r²SCAN gives TiSn (space group Pnma) a density of 6.852 g/cm³, a mean distance to the nearest neighbour of 2.758 Å, a lattice constant a of 7.086 Å, a lattice constant b of 4.180 Å, a lattice constant c of 5.452 Å and a mean distance from the Sn site to its 9 nearest neighbours of 2.899 Å.
r²SCAN predicts that Mg2PtSn (space group P4/mmm) has a density of 7.824 g/cm³, a mean distance to the nearest neighbour of 2.841 Å, a lattice constant a of 3.179 Å, a lattice constant c of 7.609 Å and a mean distance from the Pt site to its 8 nearest neighbours of 2.728 Å.
r²SCAN gives In4As3Bi (space group P-43m) a density of 6.011 g/cm³, a mean distance to the nearest neighbour of 2.698 Å, a lattice constant a of 6.272 Å and a mean distance from the In site to its 4 nearest neighbours of 2.718 Å.
r²SCAN gives SrCuRuGe2 (space group I-4m2) a density of 6.957 g/cm³, a mean distance to the nearest neighbour of 2.609 Å, a lattice constant a of 4.128 Å, a lattice constant c of 11.13 Å and a mean distance from the Cu site to its 4 nearest neighbours of 2.444 Å.